DFT results

Within DFT-PBEsol, a random distribution of B on the C sublattice of C1 W1 (P-6m2) (2.9 per 100 lattice sites, or 6% of the C sites) is found to have a shortest B–B distance of 4.07 Å, a shortest B–C distance of 2.82 Å, a shortest B–W distance of 2.20 Å, a shortest C–C distance of 2.81 Å, a shortest C–W distance of 2.18 Å and a shortest W–W distance of 2.82 Å.